{"compound": "scandium(III) telluride (Sc2Te3)", "space_group": "Fddd, no. 70", "method": "r2SCAN meta-GGA", "shear modulus μ [GPa]": 26, "Young's modulus of elasticity [GPa]": 64}